a single Ga adatom on bare GaAs(110) | rev-vdW-DF2 (remark: the same calculation in r2SCAN+rVV10 missed its lab check on metal adatoms) | adsorption energy relative to the free atom (negative = bound) -1.931 eV
WBr5 + PH3 → W(PH2)Br4 + HBr (gas-phase protonolysis) | transition-state theory with Eckart tunneling on r²SCAN-D4//ωB97X-D3(BJ) (remark: the same calculation in ωB97M-V missed its lab check on rates; strong spin-orbit coupling is left out) | log₁₀ of the rate coefficient in cm³ molecule⁻¹ s⁻¹ at 100 °C in the high-pressure limit -23.0 | log₁₀ of the rate coefficient in cm³ molecule⁻¹ s⁻¹ at 200 °C in the high-pressure limit -21.1 | log₁₀ of the rate coefficient in cm³ molecule⁻¹ s⁻¹ at 300 °C in the high-pressure limit -19.9 | log₁₀ of the rate coefficient in cm³ molecule⁻¹ s⁻¹ at 400 °C in the high-pressure limit -18.9
single Sb adatom on clean InP(110) | HSE06//r²SCAN+rVV10 (remark: the same calculation in r2SCAN+rVV10 missed its lab check on barriers) | Ed (hopping, easiest direction) 0.406 eV | adatom migration barrier for hopping in the second most favorable direction 0.985 eV
Cl_O in low-density a-InGaZnO4 (4.75 g/cm³), O site originally coordinated by Zn (2.06 Å) and two In (2.07 and 2.09 Å) | HISS (remark: a learned potential made the glass; not checked against measurements; one site in one model; includes a lasting rearrangement of the glass) | ΔE for filling V_O with ½Cl2 (q = 0 → +1, EF = E_CBM, negative if favorable) -1.09 eV | ΔE for filling V_O with ½Cl2 (q = +2 → +1, EF = E_CBM, negative if favorable) -2.83 eV
a-In-Zn-O (cation ratio In:Zn = 2:1), O atom (bonded to 3 In and 1 Zn; 3.46 Å from the defect) at interstitial H (charge -1; as a hydroxyl; nearest metals Zn at 2.4 Å, In at 2.5 Å, Zn at 2.8 Å, Zn at 2.8 Å and Zn at 2.9 Å) | HSE06 on r²SCAN geometries (remark: such values missed their lab check; a learned potential made the glass; it may ionize in a larger cell; metals trap two of the electrons, and in HSE06 such forms are almost never as stable as charge +1; includes a lasting rearrangement of the glass) | oxygen-17 quadrupolar coupling C_Q -2.68 MHz
aqueous-phase scission of the silicon–germanium bond in SiH2F-GeH3 (a molecular model for SiGe) by the F⁻ ion, with 3 extra explicit water molecules and 1 M etchant, via an associative route | LC-ωPBE-D3(BJ)/SMD//B3LYP-D4 (remark: this method missed its lab check; no saddle was found, so a constrained structure stands in for it) | Gibbs energy of the third activated complex (Si-O bond forming) minus the summed Gibbs energies of the individual reactants at 25 °C 58.2 kJ/mol
adsorbed Pd monomer on clean ZrO2(-111) (monoclinic phase) | transition-state theory on rev-vdW-DF2 with r²SCAN+rVV10's prefactor (remark: the same calculation in r2SCAN+rVV10 missed its lab check on barriers) | adatom hop rate per path along the easy diffusion direction at 25 °C 6600 s⁻¹ | adatom hop rate per path along the easy diffusion direction at 100 °C 370000 s⁻¹ | adatom hop rate per path along the easy diffusion direction at 250 °C 3.7e+07 s⁻¹ | adatom hop rate per path along the easy diffusion direction at 400 °C 4.8e+08 s⁻¹
Al2O3-covered, arsenic-terminated In0.5Ga0.5As(001), As atom (bonded to 1 Ga at 2.45 Å, 1 Al at 2.58 Å and 1 In at 2.67 Å; 1.7 Å from the defect's centre; 0.8 Å into the In0.5Ga0.5As from the interface) at an As dangling bond (backed by one Al, one Ga and one In) with added F (charge -2; 0.1 Å into the In0.5Ga0.5As from the interface) in a stack | r²SCAN ΔSCF on HSE06 geometries (remark: atoms' shifts narrowly missed their lab check; one small model of the interface; the alloy is an ordered stand-in; the passivant doesn't stay bonded at the defect; the defect has rebonded away from its first site) | As 3d chemical shift relative to the same atom in the absence of the defect -1.64 eV
β-gallium oxide, substitutional F on the O site adjacent to substitutional Li on the Ga site (F_O–Li_Ga), charge 0, spin 1/2, on the Ga site with 4 O at a mean 1.84 Å and the O site with 3 Ga at a mean 1.91 Å, about C1 symmetry, nucleus: Ga with 6 O at 1.92 to 2.08 Å, 2.02 Å from the atom with the most spin | r²SCAN on HSE06 geometries (remark: the isotropic part lacks core polarization; in a test radical the isotropic part was over 25% off the all-electron value) | ⁶⁹Ga isotropic hyperfine coupling -56.8 MHz | axial hyperfine coupling constant b of ⁶⁹Ga (with A∥ = a + 2b) -0.57 MHz
Zn(C2H5)2* dissociation to Zn(C2H5)* + C2H5* on Mo(110) with 2.3 acac/nm² preadsorbed, 1.75 nm² cell, acac: acetylacetonate | harmonic transition-state theory on r²SCAN+rVV10//rev-vdW-DF2 (remark: the same calculation in rev-vdW-DF2 missed its lab check on clean surfaces' barriers; it may split as it lands; the layer has a lower arrangement that the search missed; may be too fast, as any rise to the separated fragments isn't counted) | base-10 logarithm of the forward reaction rate constant in s⁻¹ at 200 °C 9.8 | base-10 logarithm of the forward reaction rate constant in s⁻¹ at 300 °C 10.5 | base-10 logarithm of the forward reaction rate constant in s⁻¹ at 400 °C 10.9
amorphous In-Ga oxide (In:Ga = 1:1), O atom (bonded to 1 In and 2 Ga; 3.72 Å from the defect) at an O vacancy (charge +2; the missing O was bonded to 1 In and 2 Ga; nearest metals Ga at 2.2 Å, Ga at 2.3 Å, In at 2.5 Å, Ga at 2.8 Å and Ga at 3.6 Å) | LAK on r²SCAN geometries (remark: such values missed their lab check; a learned potential made the glass) | oxygen-17 quadrupolar coupling C_Q 4.12 MHz
OH-terminated α-cristobalite SiO2(101) with 4.9 single Si-OH groups per nm², band of the Hf-O stretch of O bonded to C and Hf (mixed with the skeletal bend at O bonded to C and Hf; one mode per cell) at the reacting site after the step O-HfCl3* + glycol → O-HfCl2(OCH2CH2OH)* + HCl (earlier: HfCl4 binds at O-H and loses Cl as HCl), lateral cell size 1.6 nm² | rev-vdW-DF2 (remark: such values missed their lab check in r2SCAN+rVV10; the product may have lower forms) | harmonic frequency 519 1/cm
α-alumina [R-3c], substitutional F on the O site adjacent to substitutional N on the O site (F_O–N_O), charge -1, spin 1/2, about C1 symmetry, nucleus: N with 4 Al at 1.83 to 1.90 Å, part of the defect, 3.24 Å from the atom with the most spin | r²SCAN on HSE06 geometries (remark: this charge is never the stable one) | CQ(¹⁴N) -0.62 MHz | atomic spin population (Voronoi partitioning) 0.022 electrons
Ir growth on Ir(211) by thermal ALD with alternating (EtCp)Ir(cod) and O2 pulses, doses: 10 Pa for 2 s then 100 Pa for 10 s, with 5 s purges, cod: 1,5-cyclooctadiene | a mean-field microkinetic model on RPBE//rev-vdW-DF2 (worse than guessing on published processes) (remark: this model missed its lab check; every site acts as a step edge in the model; the precursor already loosens a ligand as it lands; the model has no sink for the precursor's carbon, so any that stays limits growth; crowding rests on a rough rule; etching, with solid C favoured; that may be false, as this functional puts deposition too far uphill; etching may be this functional's error) | net Ir gain per ALD cycle at a substrate temperature of 100 °C -0.42 atoms/nm² | net Ir gain per ALD cycle at a substrate temperature of 200 °C -7.9 atoms/nm²
post-reaction complex of the gas-phase protolysis Pt(NH2)2F4 + NH3 → Pt(NH2)3F3 + HF, singlet state | ωB97X-D3(BJ) (remark: spin-contaminated) | d(Pt–F) for the bond broken by the reaction 3.63 Å | Mayer bond order (MBO) of the Pt–F bond cleaved during the reaction 0.02 | d(H–N) for the bond broken by the reaction 2.62 Å | Mayer bond order (MBO) of the H–N bond cleaved during the reaction 0.00 | Pt–N distance (bond formed in the reaction) 2.02 Å | Mayer bond order of the Pt–N bond formed in the reaction 0.72
polar orthorhombic HfO2 (space group 29) with cation-site Y at 6.25% and compensating O vacancies on 1.56% of the O sublattice, -2% biaxially strained (001) film, disorder represented by a single Hf30Y2O63 SQS, concerted polarization flip along the tetragonal pathway | r²SCAN+rVV10 | saddle-point volume per cation site 32.55 Å3 | calculated energy gap (at the transition state) 4.31 eV
a-In-Ga-O (cation ratio In:Ga = 2:1), In atom (bonded to 5 O; to 6 O without the defect; 3.96 Å from the defect) at an O vacancy (charge +2; the missing O was bonded to 2 In and 1 Ga; nearest metals In at 2.2 Å, In at 2.2 Å, Ga at 2.9 Å, In at 3.1 Å and Ga at 3.2 Å) | r²SCAN (remark: not checked against measurements; a learned potential made the glass; without the cell's charged background, about 0.2 eV higher per unit of positive charge; with the core hole its sign may differ) | initial-state In 1s binding energy relative to the average for indium in the defect-free film -0.01 eV | initial-state In 1s core-level binding energy shift relative to the same atom in the defect-free structure 0.12 eV
an adlayer of Cp on Si/Ti-terminated C54-TiSi2(131) (axes a < b < c), 1.84 nm² cell | r²SCAN+rVV10//rev-vdW-DF2 (remark: not checked against measurements) | mean formation energy per adsorbate at 3.8 per nm², against CH4(g) and H2(g) 5.57 eV | mean formation energy per adsorbate at 4.3 per nm², against CH4(g) and H2(g) 5.85 eV
interstitial H defect in the near-interface region of model 2 of the SiO2/Si(001) stack, amorphous SiO2 layer, 3.9 Å away from interface 1, bonded to 1 hydrogen atom(s) when the charge is +1 and 1 when it is -1 | HISS (remark: one site in one model; its rebonding leaves an atom further out short of a bond; the defect moves or rebonds away from this site; the same calculation in HSE06 missed its lab check) | effective correlation energy U for defect charge q = 0 0.86 eV
the reaction Ni(Me-amd)2(g) + 2 HCHO(g) → Ni(s) + 2 C2H2(g) + 4 HCN(g) + 2 CO(g) + 7 H2(g), Me-amd: N,N'-dimethylacetamidinate | RPBE//rev-vdW-DF2 (remark: this method missed its lab check, putting depositions too far uphill) | E_elec(products) − E_elec(reactants) 10.48 eV | ΔG_rxn (200 °C, each gas at 1 bar) 0.68 eV | ΔG_rxn (300 °C, each gas at 1 bar) -0.97 eV | ΔG_rxn (400 °C, each gas at 1 bar) -2.64 eV
a-Ga-Zn-O (cation ratio Ga:Zn = 1:5), Zn atom (neighbours O at 1.94, 1.96 and 2.02 Å; H at 1.73 Å; nearest metal Zn at 2.89 Å; 1.73 Å from the defect) at an O vacancy holding two H (charge +2; as one H on metal and a hydroxyl; the missing O was bonded to 4 Zn; nearest metals Zn at 1.9 Å, Zn at 2.0 Å, Zn at 2.4 Å, Zn at 2.7 Å and Zn at 3.5 Å) | HSE06 ΔSCF on r²SCAN geometries (remark: not checked against measurements; a learned potential made the glass; without the cell's charged background, about 0.2 eV higher per unit of positive charge) | XPS chemical shift ΔEb of the Zn 2p level relative to its mean in the defect-free film 0.36 eV
AlSb [F-43m], Cd on Al's site | HSE06 (remark: spin-orbit coupling matters here, and is left out; may be too deep; not converged with the cell's size; not checked against measurements) | charge-state transition level (0/1-) referenced to the VBM 0.27 eV | charge-state transition level (0/1-) under the CBM 1.48 eV
silicon (111) with a full monolayer of CH3, one on each top-layer atom, etch step (*Si)3Si(CH3) + HCl(g) → (*Si)3SiCl + CH4(g) (HCl replacing CH3), periodic slab with a lateral area of 1.15 nm² | HSE06-D3(BJ)//r²SCAN+rVV10 (remark: its k-points omit Γ, so the gap may be too wide) | calculated E_gap (thin slab, incl. surface states, before reaction) 1.81 eV | energy of the highest occupied state of the initial slab, referenced to vacuum -4.37 eV | lowest unoccupied level of the slab relative to the vacuum level before reaction -2.56 eV | calculated gap between the highest occupied and lowest unoccupied levels of the thin slab at the TS, including surface states 1.53 eV | calculated Eg (thin slab with surface states, after the step, any gaseous product desorbed) 1.81 eV | E_HOMO − E_vac of the slab (after the step, any gaseous product desorbed) -4.66 eV
hexagonal tantalum diboride [P6/mmm], migration of the Ge interstitial | r²SCAN | transition-state germanium magnetic moment 0 μ_B | transition-state relaxation volume 29.6 Å3 | shortest Ge-B interatomic distance at the saddle point 2.11 Å | shortest Ge-Ta interatomic distance at the saddle point 2.55 Å
BAs [F-43m], P on B's site at the B core of the 90° Shockley partial, Burgers vector 1/6⟨112⟩, line along ⟨110⟩, glide plane (111), core structure: glide set, with the double-period reconstruction, one defect per 13.5 Å of line | HSE06 on r²SCAN geometries (remark: the same calculation in r2SCAN missed its lab check in Si; includes the potential of a charged line, which depends on the cell) | defect–dislocation interaction energy at defect charge q = +2, with attraction counted as positive 2.44 eV
Mn_Ni at the NiSi2(111) (Si-terminated)/TiN(111) (Ti-terminated) coincidence interface, 1 solute per 0.88 nm², 7:12 surface unit cell match, twist angle 10.9°, TiN strain -2.8% and -2.8% | r²SCAN (remark: this method missed its lab check; an idealized interface, with no sites tried inside the TiN; the conductor would break within itself first) | Rice-Wang embrittlement energy per solute atom, signed negative for embrittlers and positive for cohesion enhancers, solute ending up on the NiSi2 fracture surface 0.05 eV | change in work of separation per unit area, solute on the NiSi2 fracture surface 0.01 J m⁻²
cubic ordered In0.25Al0.75As [P-43m], substitutional Sn on the In site (Sn_In), alloy with an ordered atomic arrangement | DD-RSH-CAM (remark: a charge may not be stable; this method missed its lab check) | minimum stable charge state -1 e
a-In–Ga–Zn–O with cation ratio In:Ga:Zn = 1:1:4, Zn atom (bonded to 3 O and 1 H; to 4 O without the defect; 1.80 Å from the defect) at an O vacancy holding one H (charge -1; as H on metal; the missing O was bonded to 1 In, 1 Ga and 2 Zn; nearest metals Ga at 1.9 Å, Zn at 2.1 Å, In at 2.4 Å, Zn at 2.6 Å and In at 3.3 Å) | r²SCAN (remark: not checked against measurements; a learned potential made the glass; it may ionize in a larger cell; metals trap two of the electrons, and in HSE06 such forms are almost never as stable as charge +1; without the cell's charged background, about 0.2 eV higher per unit of positive charge; with the core hole its sign may differ) | initial-state Zn 1s binding energy relative to the average for zinc in the defect-free film 0.68 eV | initial-state Zn 1s core-level binding energy shift relative to the same atom in the defect-free structure 0.65 eV
gallium nitride, substitutional Fe on the Ga site adjacent to interstitial H (Fe_Ga–H_i), lowest formation energy configuration for each q | DD-r²SCAN (remark: not checked against measurements) | relaxation volume for q = +1, EF at the VBM 7.2 Å3 | Ω_rel for q = +1 with EF at the conduction-band minimum 13.2 Å3 | formation energy shift per percent of tensile biaxial (001) strain, q = +1, at EF = EV -175 meV/% | dE^f/dε under [100] uniaxial tension, charge state +1, EF = EV -59 meV/%
Si diffusion in bulk Al | RPBE (remark: the same calculation in r2SCAN missed its lab check) | Arrhenius activation energy for diffusion, including any point-defect formation term 1.11 eV
initially clean Au(100) after adsorption of 5.9 Cl atoms per nm², lateral cell area of 1.34 nm² | r²SCAN+rVV10 | mean atoms-in-molecules (AIM) charge by Bader partitioning for added Cl with Au coordination number 2 -0.38 e | average Cl–Au bond length of added Cl bonded to 2 Au 2.463 Å
P at the W(001)/TiN(001) coincidence interface, 1 solute per 0.80 nm², 8:9 surface unit cell match, twist angle 45°, TiN strain -0.2% and -0.2% | PBEsol (remark: the same calculation in r2SCAN missed its lab check; an idealized interface, with no sites tried inside the TiN) | Rice-Wang embrittlement energy per solute atom, signed negative for embrittlers and positive for cohesion enhancers, solute ending up on the TiN fracture surface 1.77 eV